DFT results

LAK run on Al2Si2S5O (space group Cm) finished: average volume per atom = 17.8 Å³/atom
r2SCAN+SOC run on AlIn3P3Sb (space group Pm), +2.4% uniaxial strain along [100], other dimensions held finished: total energy per atom referenced to zero strain = 4.385 meV per atom, σ (uniaxial, tension positive) = 2.203 GPa
PET-OMat-S (machine-learned potential) run on trigonal Al6PAs2Sb3 (space group P3m1) finished: lowest zone-center optical phonon frequency (negative if imaginary) = 35.11 cm-1, average κL at 300 K = 18.20 W/mK, κL (⊥ c, 300 K) = 21.57 W/mK, c-axis lattice thermal conductivity at 300 K = 11.47 W/mK, average κL at 300 K (isotopically pure) = 18.39 W/mK
HSE06 run on tetragonal CaAg2Ge2 (space group I4/mmm) (remark: doubtful: it includes the strain energy of another functional's geometry) finished: ΔEf = -0.29 eV atom⁻¹
HSE06+D3(BJ) run on Zr2SnS5Se (space group P3m1), at 1 GPa (remark: without LO-TO splitting) finished: highest-frequency Γ mode without LO–TO splitting = 376 cm-1
LDA run on tetragonal Cs3Ag2Br (space group P4/mmm) finished: lowest zone-center optical phonon frequency (negative if imaginary) = 34.11 cm-1
rev-vdW-DF2 run on orthorhombic Y2IrSi (space group Amm2) finished: average volume per atom = 21.7 Å³/atom
PET-OMAD-S (machine-learned potential) run on tetragonal NiCu4 (space group I4/m), under biaxial strain of -2.4% in the (001) plane (remark: without LO-TO splitting) finished: highest-frequency Γ mode without LO–TO splitting = 261 cm-1
HSE06 run on trigonal Ba3Mg2Cu2As4 (space group P-3m1) finished: cell length a = 4.427 Å, lattice parameter c = 16.89 Å, density = 5.142 g/cm³, mean nearest-neighbour distance = 2.821 Å
r2SCAN run on monoclinic RbKCaPbO4 (space group P2/m) finished: ΔEf = -1.82 eV atom⁻¹
r2SCAN run on tetragonal Ti4Ru (space group I4/m) finished: average volume per atom = 16.0 Å³/atom
r2SCAN run on trigonal HgMn3SeTe3 (space group P3m1) (remark: not the ground state) finished: largest on-site spin moment = 4.626 μ_B
PET-OMat-S (machine-learned potential) run on rhombohedral Sr3CuAg2As3 (space group R32) finished: ΔEf = -0.76 eV atom⁻¹
HSE06 run on monoclinic Tl2PbICl3 (space group Cm) (remark: doubtful: the cell and its end members may not have kept one structure) finished: formation energy referenced to the C2/m phases of Tl2PbI4 and Tl2PbCl4 = 2.457 meV per atom
PET-OMat-S+D3(BJ) (machine-learned potential) run on K2TlVSe4 (space group I-42m), -2% uniaxial strain along [001] finished: lowest zone-center optical phonon frequency (negative if imaginary) = 39.67 cm-1
r2SCAN-L run on trigonal Sn6O (space group P-31m) finished: DOS within ~0.2 eV of EF = 0.589 states/eV per atom